When a (10-11) slab of hcp Rh [P6$_{3}$/mmc] (12.3 Å thick film) is calculated with optB88-vdW (remark: doubtful: it includes the strain energy of another functional's geometry), the specific surface energy is 2.3 J/m^2.
We ran DFT (r2SCAN) on a (11-20) slab of trigonal B$_{2}$NP [P3m1] (8.7 Å thick film) (remark: doubtful: it includes the strain energy of another functional's geometry) and found that its specific surface energy is -0.1 J/m^2.
We ran DFT (PBEsol) on a (100) slab of monoclinic FeGePtSi [P2$_{1}$] (14.2 Å thick film) (remark: doubtful: it includes the strain energy of another functional's geometry) and found that its specific surface energy is 1.3 J/m^2.
We ran MACE-MPA-0 (machine-learned potential) on a (001) slab of cubic Ag [Fm-3m] (6.1 Å thick film) and found that its specific surface energy is 0.8 J/m^2. Measurements on Ag (Fm-3m) find a mean surface energy of 1.1 J/m².
We ran DFT (PBEsol) on the (001) surface of CaCl2-type CaBr2 [Pnnm] (6.5 Å film) and found that its specific surface energy is 0.4 J/m^2.
When a (010) slab of orthorhombic Cd$_{2}$S$_{2}$SeZn [Imm2] (6.1 Å thick film) is calculated with DFT (PBEsol), the specific surface energy is 0.5 J/m^2.
We ran DFT (LDA) on a (010) slab of orthorhombic O$_{2}$Ti [Pnma] (7.5 Å thick film) (remark: doubtful: it includes the strain energy of another functional's geometry) and found that its specific surface energy is 0.6 J/m^2. Experiment gives O2Ti (rutile, P42/mnm) a mean surface energy of 2.2 J/m² (anhydrous surface).
When the (110) surface of B2 CoAl [Pm-3m] (10.1 Å film) is calculated with PET-OMat-S (machine-learned potential), the specific surface energy is 2.1 J/m^2.
When the (0001) surface of Lu [P63/mmc] (13.4 Å film) is calculated with r2SCAN+D3(BJ) (remark: doubtful: it includes the strain energy of another functional's geometry), the specific surface energy is 1.5 J/m^2.
We ran DFT (PBE) on a (010) slab of monoclinic ordered Ta$_{0.5}$Nb$_{0.5}$P$_{2}$ [Cm] (8.1 Å thick film) (remark: doubtful: it includes the strain energy of another functional's geometry) and found that its specific surface energy is 1.9 J/m^2.
We ran DFT (PBEsol) on a (001) slab of orthorhombic NbSi$_{6}$Ta$_{2}$ [C222] (19.8 Å thick film) (remark: doubtful: it includes the strain energy of another functional's geometry) and found that its specific surface energy is 2.7 J/m^2.
We ran DFT (PBEsol) on a (11-20) slab of trigonal ordered In$_{0.25}$Al$_{0.75}$N [P3m1] (6.4 Å thick film) and found that its specific surface energy is 1.8 J/m^2.